DFT results

With DFT (r2SCAN), we obtain for triclinic La$_6$YRh$_4$ in #1 a mean Bader charge (La) of 1.03 e, a mean Bader charge (Y) of 1.23 e and a mean Bader charge (Rh) of -1.85 e.